Simulation summary

one Ga adatom on H/Si(100)-(2×1) with H–Si–Si–H dimers by rev-vdW-DF2 (remark: the same calculation in r2SCAN+rVV10 missed its lab check on barriers) -> activation energy for adatom hopping along the easiest direction 0.121 eV, second-lowest directional hopping barrier for surface diffusion 0.271 eV
N on O's site near the interface of amorphous SiO2 on amorphous InGaZnO4, 3.0 Å into the amorphous InGaZnO4 from interface 1 by HSE06 hybrid DFT (remark: one site in one model; shallow levels aren't counted; includes a wider rearrangement of the stack; a more oxidized form may be more stable) -> stable charge state at the a-InGaZnO<sub>4</sub> VBM 5 e, equilibrium charge state at E<sub>F</sub> = E<sub>C</sub> in a-InGaZnO<sub>4</sub> -1 e
baddeleyite-type hafnia, Ba at the Hf position (BaHf), charge -1, spin 1/2, about C1 symmetry, nucleus: O with 3 Hf at 2.05 to 2.12 Å, 2.66 Å from the atom with the most spin by r2SCAN on HSE06 geometries (remark: this charge is never the stable one; in a test radical the isotropic part was over 25% off the all-electron value) -> ¹⁷O Fermi contact term -7.92 MHz, ¹⁷O anisotropic HFCC A<sub>aniso</sub> (A∥ = A<sub>iso</sub> + 2A_aniso) -5.05 MHz
an O vacancy near the interface of amorphous HfO2 on amorphous Al2O3, 5.5 Å into the amorphous HfO2 from interface 1, at a site bonded to 3 Hf by TASK (remark: one site in one model; not converged with the cell's size; a lower structure may be missing; the same calculation in HSE06 missed its lab check) -> effective correlation energy U (negative for negative-U behavior), charge state +1 -0.41 eV
transition state for O penetration into the Al-terminated NiAl(100) surface, 10.6×10¹⁴ O atoms/cm² adlayer (7 per cell), weakest-bound atom, others on the surface, between most stable sites at ≤ 2.15 Å and 2.15–4.3 Å depth by rev-vdW-DF2 (remark: the layer reconstructs the surface, and other reconstructions may be lower; a whole plane shifted sideways, so it may depend on the slab's size; rough, as the saddle is mainly a motion of other atoms; the saddle leads to a state with a displaced host atom) -> ν<sub>⊥</sub>(O) (lower of two modes perpendicular to the path, fixed host) 315 cm^-1, wavenumber ν̃ of the higher of two localised O modes across the path in a static lattice 346 cm^-1
Sc at the bcc Mo Σ9 (221)[1-10] symmetric tilt GB, most compressed Mo substitutional site, solute coverage 1/0.89 nm⁻² by r2SCAN meta-GGA (remark: this method missed its lab check) -> segregation energy relative to a substitutional site in bulk Mo (negative = favorable segregation) 0.60 eV
gas-phase ligand exchange via proton transfer NbI<sub>5</sub> + CH<sub>3</sub>CH(CH<sub>3</sub>)OH → Nb(CH<sub>3</sub>CH(CH<sub>3</sub>)O)I4 + HI by transition-state theory with Eckart tunneling on r2SCAN-D4//ωB97X-D3(BJ) (remark: the same calculation in ωB97M-V missed its lab check on rates) -> log₁₀ of the second-order rate constant (cm³ molecule⁻¹ s⁻¹) in the infinite-pressure limit at 100 °C -14.7, log₁₀ of the second-order rate constant (cm³ molecule⁻¹ s⁻¹) in the infinite-pressure limit at 200 °C -15.0, log₁₀ of the second-order rate constant (cm³ molecule⁻¹ s⁻¹) in the infinite-pressure limit at 300 °C -15.1, log₁₀ of the second-order rate constant (cm³ molecule⁻¹ s⁻¹) in the infinite-pressure limit at 400 °C -15.2
β-Si3N4(0001) with 6.0 NH2 and 6.0 NH per nm², band of the rock of CH3 bonded to N (the 3rd highest in wavenumber of 3 such; 2 modes per cell) at the reacting site after the step N-Hf(NH2)(NMe2)2* + NH3 → N-Hf(NH2)2(NMe2)* + HNMe2 (earlier: Hf(NMe2)4 binds at N-H and loses NMe2 as HNMe2, then NH3 replaces the grafted group's NMe2 with NH2, releasing HNMe2), 1.5 nm² cell by rev-vdW-DF2 (remark: such values missed their lab check in r2SCAN+rVV10; the product may have lower forms) -> intensity-weighted mean harmonic frequency 1053 cm^-1
fluorinated wurtzite ZnO (10-10) surface with an F coverage of 11.9 nm⁻², ligand transfer F* + BCl3 → Cl* + BFCl2, which hands Cl to a top Zn atom (originally bonded to 4 F and 1 O; already with 1 Cl in place of as many F), 1.34 nm² surface cell by rev-vdW-DF2//r2SCAN+rVV10 (remark: not checked against measurements; the surface is metastable, as it has a lower form) -> adsorption energy before reaction (negative if bound) -0.33 eV, E<sub>rxn</sub>, isolated reactants to isolated products -0.98 eV, ΔE from separated reactants to adsorbed products, prior to desorption -1.26 eV, product desorption energy 0.28 eV
a-GaZnO (Ga:Zn = 2:1), Ga atom (bonded to 4 O; 3.58 Å from the defect) at an O vacancy holding two H (charge +2; as one H on metal and a hydroxyl; the missing O was bonded to 2 Ga and 1 Zn; nearest metals Zn at 1.7 Å, Ga at 1.8 Å, Ga at 3.1 Å, Ga at 3.3 Å and Ga at 3.3 Å) by r2SCAN meta-GGA (remark: such values missed their lab check; a learned potential made the glass; includes a lasting rearrangement of the glass) -> ⁷¹Ga quadrupole coupling C_Q (eQV_zz/h) -15.1 MHz, EFG asymmetry parameter η 0.44
Ga<sub>2</sub>O<sub>3</sub> (amorphous), O atom (bonded to 3 Ga at 1.83 to 2.09 Å), melt-quench model no. 8, without defects by r2SCAN with semicore states (remark: such values missed their lab check; a learned potential made the glass) -> ¹⁷O NMR quadrupolar coupling parameter C_Q 5.97 MHz
amorphous InGaZnO<sub>4</sub> with 6.9 OH/nm², band of the Ti-Cl stretch of Cl bonded to Ti (mixed with the Ti-Cl stretch of Cl bonded to Ga and Ti; Zn-O stretch of OH bonded to two Zn; the lower in wavenumber of 2 such; one mode per cell) at the reacting site after the step O-H* + TiCl4 → O-TiCl3* + HCl, cell area 1.2 nm² by rev-vdW-DF2 (remark: not checked against measurements; one small patch, and a learned potential made the glass; the product may have lower forms; less sure, as it couples to atoms that were held) -> infrared intensity I<sub>⊥</sub> (per cell, field perpendicular to the surface plane) 17 km/mol
the reaction Si3H8* → SiH3SiHSiH3* + H* on Si-terminated CoSi2(111) precovered with 3.6 CO per nm², 1.12 nm² cell by r2SCAN+rVV10//rev-vdW-DF2 (remark: not checked against measurements; an adsorbed state may be short-lived) -> ΔE of reaction with adsorbates at infinite separation -0.86 eV
aluminum nitride (AlN), Zr at the Al position next to B at the Al position (ZrAl–BAl), charge 0, spin 1/2, about C1 symmetry, nucleus: N with 4 Al at 1.90 to 1.92 Å, 3.5 Å from the atom with the most spin by HSE06 hybrid DFT -> principal component of A(¹⁴N) with the smallest absolute value 6.20 MHz, intermediate-magnitude principal value of the ¹⁴N hyperfine tensor 6.24 MHz, ¹⁴N hyperfine A-tensor eigenvalue with the largest absolute value 7.65 MHz, core polarisation term of the ¹⁴N isotropic HFCC -0.24 MHz
Al(CH<sub>3</sub>)<sub>2</sub>Cl_ad → Al(CH<sub>3</sub>)Cl_ad + CH<sub>3</sub>_ad on F-precovered Al<sub>3</sub>Ta(110) (Al-term., 15.1 F_ad/nm²), surface cell area 1.4 nm² by harmonic transition-state theory on rev-vdW-DF2 (remark: this method missed its lab check on clean surfaces' barriers; the surface itself rearranges; the layer rearranges into a lower form than its reference; the layer has a lower arrangement that the search missed; the saddle has no imaginary mode on a rigid slab; counts from the reactant's rearranged layer; the search may have missed a lower arrangement of the layer; may include a further rebuilding of the surface; may be too fast, as any rise to the separated fragments isn't counted) -> lg(k<sub>fwd</sub>/s⁻¹) at 200 °C -9.7, lg(k<sub>fwd</sub>/s⁻¹) at 300 °C -6.0, lg(k<sub>fwd</sub>/s⁻¹) at 400 °C -3.4
elementary step Si<sub>3</sub>H<sub>8</sub>* → SiH<sub>3</sub>SiH<sub>2</sub>SiH<sub>2</sub>* + H* on the Si-terminated (10-12) surface of NbSi<sub>2</sub> at a preadsorbed Si coverage of 13.7 nm⁻², surface cell area 1.53 nm² by harmonic transition-state theory on r2SCAN+rVV10//rev-vdW-DF2 (remark: the same calculation in rev-vdW-DF2 missed its lab check on clean surfaces' barriers; the layer has a lower arrangement that the search missed) -> lg(k<sub>fwd</sub>/s⁻¹) at 200 °C 6.2, lg(k<sub>fwd</sub>/s⁻¹) at 300 °C 7.1, lg(k<sub>fwd</sub>/s⁻¹) at 400 °C 7.8, log10 of the reverse rate constant in s⁻¹ at 300 °C, per site at unit coverages -1.7, log10 of the reactive sticking probability at 300 °C -4.7